{"formula": "C6Ta2V3W", "sg": "C2/m", "case": "neutral Ta-on-vanadium antisite (Ta_{V}) (site 2 of 2), calculated in a cell of 24 atoms", "xc": "DFT-r2SCAN", "mean outward NN displacement Δr around the defect [Å]": 0.042, "maximum change in position of a host atom [Å]": 0.127}
{"formula": "AlGa5PSb5", "sg": "P1", "case": "neutral Al-on-Sb antisite (AlSb) (site 3 of 5), calculated in a cell of 24 atoms", "xc": "DFT-r2SCAN", "mean outward NN displacement Δr around the defect [Å]": -0.110, "maximum change in position of a host atom [Å]": 0.151}
{"formula": "N2Sc3", "sg": "P-3m1", "case": "neutral vacant N site (VN), calculated in a cell of 35 atoms", "xc": "DFT-r2SCAN", "mean outward NN displacement Δr around the defect [Å]": 0.080, "maximum change in position of a host atom [Å]": 0.088}
{"formula": "Sr2NiCuAs2", "sg": "P-6m2", "case": "neutral Cu-on-As antisite (next to 3 Ni), 24-atom cell", "xc": "DFT-r2SCAN", "mean outward NN displacement Δr around the defect [Å]": 0.058, "maximum change in position of a host atom [Å]": 0.058}
{"formula": "As8Ga5In3", "sg": "Pm", "case": "neutral vacant In site (VIn) (site 1 of 3), calculated in a cell of 32 atoms", "xc": "DFT-r2SCAN", "mean outward NN displacement Δr around the defect [Å]": -0.226, "maximum change in position of a host atom [Å]": 0.302}
{"formula": "Cd4Se3Te", "sg": "Pm", "case": "neutral vacant Cd site (VCd) (site 2 of 4), calculated in a cell of 32 atoms", "xc": "DFT-r2SCAN", "mean outward NN displacement Δr around the defect [Å]": -0.129, "maximum change in position of a host atom [Å]": 0.147}
{"formula": "CaSnO3", "sg": "P21/c", "case": "neutral O vacancy (next to 2 Ca and 2 Sn), 40-atom cell", "xc": "DFT-PBEsol", "mean outward NN displacement Δr around the defect [Å]": 0.002, "maximum change in position of a host atom [Å]": 0.193}
{"formula": "Mo4TaTi", "sg": "Cmmm", "case": "neutral Ta-on-Ti antisite (TaTi), calculated in a cell of 36 atoms", "xc": "DFT-r2SCAN", "mean outward NN displacement Δr around the defect [Å]": 0.002, "maximum change in position of a host atom [Å]": 0.014}
{"formula": "SrPd2Al", "sg": "P63/mmc", "case": "neutral Pd-on-Al antisite, 32-atom cell", "xc": "DFT-r2SCAN", "mean outward NN displacement Δr around the defect [Å]": 0.065, "maximum change in position of a host atom [Å]": 0.079}
{"formula": "CoMnPt6", "sg": "P4/mmm", "case": "neutral vacant Co site (VCo), calculated in a cell of 32 atoms", "xc": "DFT-r2SCAN", "remark": "not the ground state", "mean outward NN displacement Δr around the defect [Å]": -0.015, "maximum change in position of a host atom [Å]": 0.016}
{"formula": "Rb4KF5", "sg": "#71", "case": "neutral K antisite on the Rb site (site 2 of 2), 30-atom cell", "xc": "DFT-HSE06", "mean outward NN displacement Δr around the defect [Å]": -0.074, "maximum change in position of a host atom [Å]": 0.079}
{"formula": "Al2C4Ta5W", "sg": "P-3m1", "case": "neutral Ta-on-Al antisite (TaAl), calculated in a cell of 48 atoms", "xc": "DFT-r2SCAN", "mean outward NN displacement Δr around the defect [Å]": 0.023, "maximum change in position of a host atom [Å]": 0.137}